Simulation summary

Within MACE-MPA-0 (machine-learned potential), 3C-SiC in No. 216 (+0.5% biaxial strain in the (001) plane) is found to have an E(ε) − E(0) of 0.581 meV atom⁻¹ and a ⟨σ∥⟩ (tension positive) of 1.749 GPa. ordered Ge₀.₇₅Si₀.₂₅O₂ in No. 12 (+2.25% uniaxial strain along [100], other dimensions held) was studied in rigid-ion Morse (force field), where its E(ε) − E(0) equals 6.067 meV atom⁻¹ and its σ_uniaxial (tensile > 0) equals 9.136 GPa. HgZnSn₂O₆ in No. 146 (+1.2% biaxial strain in the (0001) plane) was studied in DFT-PBE, where its E(ε) − E(0) equals 3.088 meV atom⁻¹ and its ⟨σ∥⟩ (tension positive) equals 3.457 GPa. W₃MoS₇Se in No. 156 (+2% biaxial strain in the (0001) plane) was studied in MACE-MPA-0+D3(BJ) (machine-learned potential), where its E(ε) − E(0) equals 13.02 meV atom⁻¹ and its ⟨σ∥⟩ (tension positive) equals 5.520 GPa. Within DFT-PBE, a sheet of ordered W₀.₅Mo₀.₅S₂ (+1% biaxial strain in its plane) is found to have an E(ε) − E(0) of 2.613 meV atom⁻¹ and a mean normal membrane stress (tension positive) of 1.605 N/m. ordered Hf₀.₂₅Ti₀.₇₅O₂ in No. 21 (+2.25% uniaxial strain along [100], other dimensions held) was studied in GFN1-xTB (tight binding), where its E(ε) − E(0) equals 3.811 meV atom⁻¹ and its σ_uniaxial (tensile > 0) equals 4.956 GPa. SnPbSe2 in R-3m (-1.2% biaxial strain in the (10-10) plane) was studied in PET-MAD-S 1.6 (machine-learned potential), where its E(ε) − E(0) equals 1.671 meV atom⁻¹ and its ⟨σ∥⟩ (tension positive) equals -0.816 GPa. NiAs-type MnSe in P63/mmc (+1% uniaxial strain along [1-100], other dimensions held) was studied in PET-OMat-S (machine-learned potential), where its E(ε) − E(0) equals 0.457 meV atom⁻¹ and its σ_uniaxial (tensile > 0) equals 0.751 GPa.